Simulation summary

An inhibitor layer of ethanol (bound by EtOH + OH* → C2H5O* + H2O) on amorphous Al2O3 with 7.2 OH per nm² (1.11 nm² cell) was studied in r2SCAN+rVV10 (remark: this method missed its lab check on layers' densities and losses; one patch of a glass that a learned potential made; the slab has a lower form), where its saturation coverage, until sites run out or further molecules gain over 0.6 eV less than the first equals 5.4 molecules per nm².

An inhibitor layer of pentanenitrile (bound by BuCN → C5H8N* + ½ H2) on Cu(111) (clean surface) (lateral cell area: 1.48 nm²) was studied in rev-vdW-DF2//r2SCAN+rVV10 (remark: r2SCAN+rVV10 missed its lab check on layers' densities and losses; the full layer is unfavourable at 200 °C and 100 Pa; this layer may not form), where its saturation coverage, until sites run out or further molecules gain over 0.5 eV less than the first equals 6.1 molecules per nm².